Q: What does DD-PBE0 on HSE06 geometries give for F on O's site next to N on O's site in theta-Al2O3 (C2/m) (charge +1, spin 1/2, on the O site with 3 Al at a mean 1.83 Å and the O site with 3 Al at a mean 1.79 Å, about C1 symmetry, nucleus: O with 3 Al at 1.76 to 1.90 Å, 2.62 Å from the atom with the most spin)?
A: The isotropic ¹⁷O hyperfine coupling a is -22.8 MHz, the axial ¹⁷O hyperfine coupling b (A∥ = a + 2b) is -9.05 MHz, the quadrupole coupling eQVzz/h of ¹⁷O is 3.10 MHz and the net spin on the atom (in its Voronoi cell) is 0.051 electrons.

Q: What does DD-PBE0 on HSE06 geometries give for the point defect Cr_Zn in wurtzite zinc(II) oxide (P6_3mc) (charge +1, spin 3/2, about Cs symmetry)?
A: The net spin on all the Cr atoms is 2.77 electrons, the net spin on all the O atoms is 0.18 electrons and the net spin on all the Zn atoms is 0.04 electrons.

Task: estimate the RPBE on rescaled r2SCAN geometries result for a free-standing 3.02 nm thick (0001) film of MoP (P-6m2) (19 atomic layers, both faces Mo-terminated, with 5.5 N atoms/nm² adsorbed in an ordered layer on the top face, 300 K, current along [1-100]) (remark: not checked against measurements).
Answer: ballistic conductance per width 20.4 G₀/nm, ballistic conductance per cross-sectional area 0.519 ×10¹⁵ S/m², ratio to the bulk's ballistic conductance per area 0.869, ratio to the bulk's conductivity (at the same constant relaxation time) 0.573 and ratio to the clean film's ballistic conductance (along the same crystal direction) 0.861

Task: estimate the HSE06 result for oxygen-vacancy–hydrogen complex near the interface of an amorphous ZrO2 film on amorphous Al2O3 (0.6 Å into the amorphous ZrO2 from interface 1) (remark: one site in one model; a lower structure may be missing; the passivant doesn't stay bonded at the defect; includes a wider rearrangement of the stack; its depth differs with its charge; not checked against measurements).
Answer: binding energy (positive if bound) relative to a free H atom (charge +2 before and after) 1.14 eV

Task: estimate the rev-vdW-DF2 result for AlH2(iPr-amd) adsorbed on Al/Cu-terminated θ-CuAl2(101) (iPr-amd: N,N'-diisopropylacetamidinate).
Answer: longest C-C bond length within the adsorbate 1.53 Å, longest Al-N bond length within the adsorbate 2.03 Å, longest C-N bond length within the adsorbate 1.50 Å and longest Al-H bond length within the adsorbate 1.98 Å

Task: estimate the r2SCAN result for a Zn atom (bonded to 3 O; 2.99 Å from the defect) at an O vacancy with one H 2.8 Å away (charge -1; as H on metal; the missing O was bonded to 1 Ga and 2 Zn; the metals nearest to the vacant site are Zn at 1.5 Å, Ga at 1.6 Å, Zn at 1.9 Å, Zn at 3.2 Å and Zn at 3.5 Å) in a-Ga-Zn-O (cation ratio Ga:Zn = 1:5) (remark: not checked against measurements; a learned potential made the glass; metals trap two of the electrons, and in HSE06 such forms are almost never as stable as charge +1; without the cell's charged background, about 0.2 eV higher per unit of positive charge; with the core hole its sign may differ).
Answer: initial-state Zn 1s binding-energy shift (relative to its element's mean in the defect-free film) 0.52 eV and initial-state Zn 1s binding-energy shift (relative to the same atom without the defect) -0.14 eV

Q: What does rev-vdW-DF2//r2SCAN+rVV10 give for the etch step *HfF4 + HF(g) → *HfF4-F + H (on 1 O) (HF splitting its H-F bond) on fluorinated monoclinic HfO2(-111), with 18.3 F per nm² (at a site where one Hf atom starts bonded to O at 1.96, O at 1.98, O at 2.22, F at 2.01, F at 2.05, F at 2.14, F at 2.34 Å, 1.31 nm² cell) (remark: not checked against measurements; the surface is metastable, as it has a lower form)?
A: The activation barrier (from the adsorbed state) is 1.30 eV, the transition-state energy (relative to the separated reactants) is 0.68 eV and the reverse barrier (from the adsorbed state) is 0.38 eV.

Task: estimate the r2SCAN result for an O atom (bonded to 3 Ga at 1.84 to 1.90 Å) in amorphous In-Ga-Zn oxide (In:Ga:Zn = 1:2:1) (defect-free, quenched sample 7) (remark: such values missed their lab check; a learned potential made the glass).
Answer: quadrupole coupling C_Q of ¹⁷O 5.25 MHz and field-gradient asymmetry η 0.26